At the scalar-relativistic ωB97M-V level, the isolated neutral Sb–Pb diatomic system (lowest electronic state found, classical scattering by the repulsive part of the potential, by centre-of-mass energy) (remark: not checked against measurements) shows a momentum-transfer cross section (at 100 eV) of 5.98 Å², a momentum-transfer cross section (at 300 eV) of 3.98 Å², a momentum-transfer cross section (at 1000 eV) of 2.33 Å² and a momentum-transfer cross section (at 3000 eV) of 1.30 Å².

According to scalar-relativistic CCSD(T), the isolated neutral Te–Hg diatomic system (lowest electronic state found, classical scattering by the repulsive part of the potential, by centre-of-mass energy) (remark: not checked against measurements) has a momentum-transfer cross section (at 100 eV) of 5.86 Å² and a momentum-transfer cross section (at 300 eV) of 3.92 Å².

According to scalar-relativistic Hartree-Fock, the isolated neutral Ge–Ag diatomic system (lowest electronic state found, classical scattering by the repulsive part of the potential, by centre-of-mass energy) (remark: not checked against measurements) has a momentum-transfer cross section (at 100 eV) of 4.44 Å², a momentum-transfer cross section (at 300 eV) of 2.89 Å², a momentum-transfer cross section (at 1000 eV) of 1.56 Å² and a momentum-transfer cross section (at 3000 eV) of 0.827 Å².

At the scalar-relativistic r2SCAN level, the isolated neutral Te–Ba diatomic system (lowest electronic state found, classical scattering by the repulsive part of the potential, by centre-of-mass energy) (remark: not checked against measurements) shows a momentum-transfer cross section (at 100 eV) of 6.52 Å², a momentum-transfer cross section (at 300 eV) of 3.99 Å², a momentum-transfer cross section (at 1000 eV) of 2.18 Å² and a momentum-transfer cross section (at 3000 eV) of 1.15 Å².

At the scalar-relativistic CCSD(T) level, the isolated neutral Ba–Tl diatomic system (lowest electronic state found, classical scattering by the repulsive part of the potential, by centre-of-mass energy) (remark: not checked against measurements) shows a momentum-transfer cross section (at 100 eV) of 6.37 Å², a momentum-transfer cross section (at 300 eV) of 4.08 Å², a momentum-transfer cross section (at 1000 eV) of 2.37 Å² and a momentum-transfer cross section (at 3000 eV) of 1.32 Å².

According to scalar-relativistic LDA, the isolated neutral Si–Ge diatomic system (lowest electronic state found, classical scattering by the repulsive part of the potential, by centre-of-mass energy) (remark: not checked against measurements) has a momentum-transfer cross section (at 100 eV) of 3.08 Å², a momentum-transfer cross section (at 300 eV) of 1.82 Å², a momentum-transfer cross section (at 1000 eV) of 0.935 Å² and a momentum-transfer cross section (at 3000 eV) of 0.435 Å².

At the scalar-relativistic r2SCAN level, the isolated neutral As–Cd diatomic system (lowest electronic state found, classical scattering by the repulsive part of the potential, by centre-of-mass energy) (remark: not checked against measurements) shows a momentum-transfer cross section (at 100 eV) of 4.53 Å², a momentum-transfer cross section (at 300 eV) of 2.93 Å², a momentum-transfer cross section (at 1000 eV) of 1.63 Å² and a momentum-transfer cross section (at 3000 eV) of 0.852 Å².

At the scalar-relativistic Hartree-Fock level, an isolated pair of neutral Ir and Bi atoms (lowest electronic state found, classical scattering by the repulsive part of the potential, by centre-of-mass energy) (remark: not checked against measurements) shows a momentum-transfer cross section (at 100 eV) of 6.24 Å², a momentum-transfer cross section (at 300 eV) of 4.12 Å², a momentum-transfer cross section (at 1000 eV) of 2.42 Å² and a momentum-transfer cross section (at 3000 eV) of 1.39 Å².

According to scalar-relativistic r2SCAN, an isolated pair of neutral C and Ga atoms (lowest electronic state found, classical scattering by the repulsive part of the potential, by centre-of-mass energy) (remark: not checked against measurements) has a momentum-transfer cross section (at 100 eV) of 2.11 Å², a momentum-transfer cross section (at 300 eV) of 1.15 Å², a momentum-transfer cross section (at 1000 eV) of 0.547 Å² and a momentum-transfer cross section (at 3000 eV) of 0.226 Å².

According to scalar-relativistic LDA, an isolated pair of neutral Si and As atoms (lowest electronic state found, classical scattering by the repulsive part of the potential, by centre-of-mass energy) (remark: not checked against measurements) has a momentum-transfer cross section (at 100 eV) of 3.25 Å², a momentum-transfer cross section (at 300 eV) of 1.88 Å², a momentum-transfer cross section (at 1000 eV) of 0.960 Å² and a momentum-transfer cross section (at 3000 eV) of 0.445 Å².

According to scalar-relativistic LDA, an isolated pair of neutral Zn and I atoms (lowest electronic state found, classical scattering by the repulsive part of the potential, by centre-of-mass energy) (remark: not checked against measurements) has a momentum-transfer cross section (at 100 eV) of 4.46 Å², a momentum-transfer cross section (at 300 eV) of 2.86 Å², a momentum-transfer cross section (at 1000 eV) of 1.61 Å² and a momentum-transfer cross section (at 3000 eV) of 0.846 Å².

According to scalar-relativistic PBE0, the isolated neutral Ar–Xe diatomic system (lowest electronic state found, classical scattering by the repulsive part of the potential, by centre-of-mass energy) (remark: the same calculation in r2SCAN missed its lab check on noble gases' repulsion below 80 eV) has a momentum-transfer cross section (at 100 eV) of 5.24 Å², a momentum-transfer cross section (at 300 eV) of 2.99 Å², a momentum-transfer cross section (at 1000 eV) of 1.45 Å² and a momentum-transfer cross section (at 3000 eV) of 0.698 Å².